DFT results

Ti3STe5 [P3m1] | r2SCAN+rVV10 | density of states within about 0.2 eV of the Fermi level 0.416 states/eV per atom | shear modulus (Hill average) 20.24 GPa | Young's modulus (Hill average) 49.79 GPa | elastic constant C11 90.80 GPa | elastic constant C12 22.63 GPa | elastic constant C13 12.55 GPa
Sr6Ir3Zn2Cd [Cm] | MACE-MPA-0 (machine-learned potential) | bulk modulus 23 GPa